First-principles data

DFT (r2SCAN) predicts that S_C in tetragonal CaMo₂Ge₂C in P4/mmm (on 1 of 4 sublattice sites) has a substitution energy of -0.76 eV.

PET-OMat-S (machine-learned potential) gives Ga_In (site 5 of 6) in triclinic In₆PAs₂Sb₃ in P1 (on 1 of 12 sublattice sites) a substitution energy of -0.17 eV.

DFT (r2SCAN) gives Ag_In (14-fold site) in rhombohedral SrCaLa₂In₄ in R-3m (on 1 of 16 sublattice sites) a substitution energy of 0.56 eV.

r2SCAN+D3(BJ)-ATM gives La_Ba (site 3 of 4) in monoclinic Ba₇In₃O₂ in P2/m (on 1 of 14 sublattice sites) a substitution energy of -0.29 eV.

DFT (r2SCAN) predicts that In substituting for Zn in ZnSiN2 in I-42d (1 in 8) has a substitution energy of 3.17 eV.

r2SCAN+D3(BJ)-ATM gives As substituting for Si (4-fold site) in SrRuSi3 in I4mm (1 in 27) a substitution energy of -0.26 eV.

DFT (r2SCAN) gives Ge_Ga in cubic La₅Ru₃Ga₂ in I2₁3 (on 1 of 8 sublattice sites) a substitution energy of -0.34 eV.

r2SCAN+SOC gives Cl_B in monoclinic NiB in C2/c (on 1 of 16 sublattice sites) (remark: doubtful: it includes the strain energy of another functional's geometry) a substitution energy of 4.81 eV.

r2SCAN+D3(BJ) predicts that Cd_In in tetragonal Cu₂TlInS₄ in I-4 (on 1 of 4 sublattice sites) (remark: doubtful: it includes the strain energy of another functional's geometry) has a substitution energy of 0.45 eV.

PET-MAD-S 1.6 (machine-learned potential) predicts that Bi_Si in tetragonal Nb₃Si₂ in P4/mbm (on 1 of 12 sublattice sites) has a substitution energy of 3.56 eV.

optB88-vdW gives Br_Te in monoclinic La₄SbAs₂Te in P2/m (on 1 of 4 sublattice sites) (remark: doubtful: it includes the strain energy of another functional's geometry) a substitution energy of -0.30 eV.

DFT (PBEsol) gives Si_P (site 2 of 3) in rhombohedral Al₇P₃AsSb₃ in R3m (on 1 of 9 sublattice sites) (remark: doubtful: it relaxed to a cell whose proportions differ from the given one's by over 8%) a substitution energy of 1.65 eV.

DFT (PBEsol) predicts that Rb_Ba (4-fold site) in monoclinic Ba₃YSb₃ in C2/c (on 1 of 12 sublattice sites) has a substitution energy of 1.64 eV.

DFT (PBEsol) predicts that Se substituting for P in B4N3P in Amm2 (1 in 8) has a substitution energy of 3.16 eV.

DFT (PBEsol) predicts that Mg_Hf in hexagonal Hf₂S in P6₃/mmc (on 1 of 16 sublattice sites) has a substitution energy of 0.77 eV.

r2SCAN+SOC gives Ga_Li in rhombohedral Li₂BaMg₂Si₂ in R-3m (on 1 of 14 sublattice sites) a substitution energy of 0.22 eV.

DFT (r2SCAN) predicts that Sb_Si in tetragonal Ag₂CuSiS₄ in I-4 (on 1 of 4 sublattice sites) has a substitution energy of 1.64 eV.

DFT (PBEsol) gives Sr substituting for In in CuInTe2 in I-42d (1 in 8) (remark: doubtful) a substitution energy of -1.26 eV.

SevenNet-l3i5 (machine-learned potential) gives Cd_Ga (4-fold site) in monoclinic Ga₂Al₄N₃P₃ in Cm (on 1 of 4 sublattice sites) a substitution energy of 0.88 eV.

DFT (PBEsol) predicts that Cd_Pd in tetragonal Be₁₂Pd in I4/mmm (on 1 of 4 sublattice sites) has a substitution energy of 3.28 eV.

DFT (r2SCAN) predicts that Zr substituting for Nb (site 4 of 4) in Nb15Rh in Pm-3m (1 in 30) has a substitution energy of 0.34 eV.

DFT (r2SCAN) predicts that Cr_Zn in hexagonal ZnTe in P6₄22 (on 1 of 12 sublattice sites) has a substitution energy of 0.65 eV.

rVV10 gives Ru_Ta (site 2 of 2) in 4Hb-TaSe₂ (on 1 of 12 sublattice sites) a substitution energy of 0.67 eV.

DFT (r2SCAN) predicts that W_V (site 2 of 2) in trigonal Ta₃NbV₂C₆ in P3m1 (on 1 of 8 sublattice sites) has a substitution energy of 1.14 eV.